{"formula": "pristine tungsten (110) substrate", "case": "N atom (in C12H30MoN4; bonded to 2 C and Mo) of reacted Mo(NtBu)2(NMe2)2 (split into C10H24MoN3 (on W) and C2H6N (on W)), adsorption density 0.67 nm⁻²", "xc": "RPBE ΔSCF on r2SCAN+rVV10 geometries", "remark": "not checked against measurements; other products may be lower", "core-level N 1s binding-energy shift (relative to N bonded to 2 C and Mo in gaseous Mo(NtBu)2(NMe2)2, after adding the adsorbate-free surface's work function) [eV]": -0.51}
{"formula": "gas-phase protolysis MoCp2Cl2 + HCOOH → Mo(HCOO)CpCl2 + CpH", "xc": "ωB97M-V//ωB97X-D3(BJ)", "remark": "this method missed its lab check on activation energies", "singlet TS enthalpy relative to isolated reactants (T = 298 K) [kJ mol⁻¹]": 146.5}
{"formula": "the gas-phase dissociation RhCp(vtms)(CO) → Rh(vtms)(CO) + Cp", "case": "vtms: vinyltrimethylsilane", "xc": "B2GP-PLYP-D3(BJ)//ωB97X-D3(BJ)", "remark": "not checked against measurements", "bond dissociation energy at 0 K [eV]": 3.90}
{"formula": "zinc blende boron phosphide", "sg": "No. 216", "case": "interstitial Cl, +1 charge state, excluding phonon scattering by free carriers", "xc": "HSE06 (partly with r2SCAN force constants) + T-matrix and Boltzmann transport", "remark": "the same calculation in r2SCAN missed its lab check on dopants that give free carriers; from a small supercell, whose images affect the defect strongly", "lattice thermal conductivity (LTC) with 1 × 10^17 defects/cm^3 at T = 300 K [W/m·K]": 533, "phonon thermal conductivity at 300 K and a defect density of 1 × 10¹⁸ cm⁻³ [W/m·K]": 514, "lattice heat conductivity for 1 × 10¹⁹ defects per cubic centimeter at 300 K [W/m·K]": 415, "lattice thermal conductivity at 300 K for a defect concentration of 1 × 10²⁰ cm⁻³ [W/m·K]": 208, "lattice part of the thermal conductivity at 300 K with 1 × 10²¹ defects per cm³ [W/m·K]": 73.2}